With r2SCAN on HSE06 geometries, we obtain for Tc at the Al position (Tc(Al)) in alpha-aluminum oxide (q = -1, S = 1/2, approximately C3 symmetry) a total spin-up minus spin-down population of the Al atoms of 0.02 electrons, a total spin-up minus spin-down population of the O atoms of 0.17 electrons and a total spin-up minus spin-down population of the Tc atoms of 0.82 electrons.

Calculations on Ni at the Al position (Ni(Al)) in AlN (aluminum nitride) (charge state 0, total spin 3/2, approximate point group C3v) with PBEsol on HSE06 geometries yield a total spin-up minus spin-down population of the Al atoms of 0.13 electrons, a total spin-up minus spin-down population of the N atoms of 1.16 electrons and a total spin-up minus spin-down population of the Ni atoms of 1.71 electrons.